* S2Se4TaV2 (space group P3m1, trigonal): r²SCAN+SOC orbital moments (spins along a, Ta) -0.017 μB
* C12H10FN3O (space group P21, monoclinic): r²SCAN+rVV10 shifted to the HSE06 gap efficiency of an ideal solar cell 0.5 μm thick by direct absorption 2.3 %
* Pu2HCl8 (space group P-1): r²SCAN+rVV10 sizes of spin moments (with spin-orbit coupling, Pu) 4.13 μB, net spin moment (with spin-orbit coupling) 8.69 μB per formula unit
* beta-sodium disulfide, conduction-band electrons: r²SCAN+SOC Seebeck coefficient at 600 K (doping 1e+21 per cm³) -50 μV/K
* Br3ClCuRb2 (space group Immm, orthorhombic): r2SCAN meta-GGA mean spins with what they induce (Cu) 0.96 μB
* Sr2Pt3Cu (space group R-3m): r2SCAN meta-GGA field gradient Vzz (Pt) -29.4 ×10²¹ V/m², field gradient's asymmetry (Pt) 0.45
* CoHfPt2 (space group I4/mmm, tetragonal): r2SCAN meta-GGA field gradient Vzz (Hf) -8.80 ×10²¹ V/m², quadrupole coupling size (Hf) 717 MHz, highest NQR line (Hf) 154 MHz
* La3Pt2Si4Zn2 (space group Immm, orthorhombic): r2SCAN meta-GGA field gradient Vzz (Pt) 41.2 ×10²¹ V/m², field gradient's asymmetry (Pt) 0.12
* Ba3ZnNb2O9 (barium zinc niobate) (space group P-3m1, trigonal), Nb_Zn center: r²SCAN with HSE06 band edges (remark: further charges may be stable) zero phonon line (hole capture at charge +2) 3.82 eV, relaxation energy (hole capture at charge +2) 0.81 eV, mean phonon energy (hole capture at charge +2) 82 meV, lower bound on the Huang Rhys factor (hole capture at charge +2) 9.9, classical barrier to nonradiative capture (hole capture at charge +2) 2.80 eV, emission peak if radiative (hole capture at charge +2) 3.01 eV
* Pt2AlCrO8 (space group Immm): r2SCAN meta-GGA spin wave stiffness 174 meV Å², exchange stiffness 0.72 pJ/m
* AuCu2PSe4 (space group I-42m, tetragonal), Mössbauer signal from 197Au nuclei: r2SCAN meta-GGA quadrupole splitting (Au) 1.66 mm/s, field gradient Vzz (Au) 15.6 ×10²¹ V/m², field gradient's asymmetry (Au) 0.00
* Nb2Au (space group I4/mmm): r2SCAN meta-GGA field gradient Vzz (Au) -21.7 ×10²¹ V/m², field gradient's asymmetry (Au) 0.00
* CuAu-ordered Ga2AsP (space group P-4m2), interstitial As: r²SCAN with HSE06 band edges zero phonon line (hole capture at charge -1) 0.96 eV, relaxation energy (hole capture at charge -1) 0.25 eV, mean phonon energy (hole capture at charge -1) 31 meV, emission peak if radiative (hole capture at charge -1) 0.71 eV, emission width at 300 K (hole capture at charge -1) 0.28 eV
* NiIrO4 (space group Cmmm): r2SCAN meta-GGA Curie Weiss temperature 78 K, slowest magnon speed 18 km/s
* As2BaSi (space group I-42d, tetragonal): r²SCAN+rVV10 rms displacement at 298 K (Ba, c) 0.124 Å, rms displacement at 298 K (Ba, perpendicular to c) 0.102 Å, rms displacement at 298 K (Si, c) 0.095 Å, rms displacement at 298 K (Si, perpendicular to c) 0.089 Å, rms displacement at 298 K (As, c) 0.125 Å, rms displacement at 298 K (As, perpendicular to c) 0.089 Å
* Fe7Pt (space group Im-3m, cubic): DFT (PBEsol) electron phonon coupling lambda (carriers by spin, minority) 0.34, transport electron phonon coupling (carriers by spin, minority) 0.37